Computed values

An O atom (bonded to 1 In, 1 Ga and 2 Zn at 1.88 to 2.37 Å) in amorphous InGaZnO4 of low density (5.53 g/cm³) (defect-free, quenched sample 3) was studied in LAK on r²SCAN geometries (remark: such values missed their lab check; a learned potential made the glass; the sign means little, as η is near 1), where its quadrupole coupling C_Q of ¹⁷O equals -3.68 MHz.